When a crystal of CuI grown at anion share 0.9 and a temperature of 350 °C, with zinc doping of 10^15.1 per cm³ is calculated with HSE (33% exact exchange) defect energies in mass action, the log10 of the holes per cm³ is 20.53.